DFT results

PbTe(111)/SnSe(100) (Pnma) heterointerface by r²SCAN+rVV10 with HSE06 band edges => valence band offset ΔEv (positive if lower in SnSe) 0.561 eV, conduction band offset ΔEc (positive if lower in SnSe) -0.0366 eV
nickel titanium telluride (NiTi₂Te₄) (No. 12) by DFT (r2SCAN) => density 6.76 g cm⁻³, formation energy with respect to competing phases 92 meV/atom, cohesive energy of the solid 3.95 eV/atom, density of states at the Fermi energy 0.47 per eV per atom
ML WSe₂ contacted by W(111) by r²SCAN+rVV10 with HSE06 band edges (remark: this method failed a lab check: a barrier's change between two contacts, against spectra) => n-type Schottky barrier 0.684 eV, p-type Schottky barrier 1.07 eV
monolayer SnS on PdBi2 by r²SCAN+rVV10 with HSE06 band edges (remark: this method failed a lab check: a barrier's change between two contacts, against spectra) => n-type Schottky barrier 0.805 eV, p-type Schottky barrier 1.33 eV
MgF₂(100)/LaOBr(001) by r²SCAN+rVV10 => W_sep 0.142 J m-2, shortest nearest-neighbor distance across the interface 2.95 Å, dipole potential step across the interface 0.399 eV
In(101) on top of hexagonal CdSe(0001)A by r²SCAN+rVV10 with HSE06 band edges (remark: this method failed a lab check: a barrier's change between two metals on one substrate) => n-type Schottky barrier 0.248 eV, p-type Schottky barrier 1.21 eV
amorphous Y₀.₆Al₀.₄O₁.₀₉N₀.₂₇/4H-SiC by DFT (r2SCAN) (remark: a learned potential made the glass) => density of the dielectric 4.26 g cm⁻³, optical dielectric constant of the insulator 3.77
NbAu₂(11-20)/SrS(100) by r²SCAN+rVV10 => shortest nearest-neighbor distance across the interface 2.59 Å, dipole potential step across the interface 2.83 eV